1. distrontium stannate [#64]: rigid-ion Morse (force field) (remark: doubtful) volume 15.0 Å³/atom
2. CuPt-ordered AlGaAs₂, under 2 GPa: vdW-DF3-opt2 volume 22.6 Å³/atom
3. Tl2TeCl2Br4 [I4/m]: revPBE0 volume 37.3 Å³/atom
4. Ga₂InScN₄ [#156]: r²SCAN volume 13.2 Å³/atom
5. Nb4Se5STe2 [P1]: HSE06+D3(BJ) volume 21.2 Å³/atom
6. GaIn₄Sb₅ [#44], -2.4% (001) biaxial strain: GGA-PBEsol volume 32.6 Å³/atom
7. In₃Nb [#139]: HSE volume 20.6 Å³/atom
8. Rb2Cd2OSe2 [C2/m]: GGA-PBEsol volume 26.5 Å³/atom